* pristine cobalt (0001) substrate, surface Co atom (bonded to 9 Co, and to F and Mo of the adsorbate; level with the adsorbate-free surface's top heavy atom) beside reacted MoF6 (split into F5Mo (on Co) and F (on Co)), adsorbed at a surface density of 1.19 × 10¹⁴ per cm²: r2SCAN ΔSCF on r2SCAN+rVV10 geometries (remark: its lab check passed, but had no case like this; its calibration, in a metal, may not carry over; other products may be lower; about the mean of a spin-split line) Co 2p3/2 XPS peak position on a Fermi-referenced binding-energy scale calibrated with one measured line 778.33 eV
* (111)-oriented CoSi₂ with a bare surface ending in the atomic planes Si, Co, Si, surface Co atom (bonded to H and 7 Si; 0.6 Å below the adsorbate-free surface's top heavy atom) beside reacted B2H6 (split into B2H5 (on Co and Si) and H (on Co)), adsorbed at a surface density of 0.91 × 10¹⁴ per cm²: r2SCAN ΔSCF on r2SCAN+rVV10 geometries (remark: its lab check passed, but had no case like this; its calibration, in a metal, may not carry over; other products may be lower) Co 2p3/2 XPS peak position on a Fermi-referenced binding-energy scale calibrated with one measured line 778.50 eV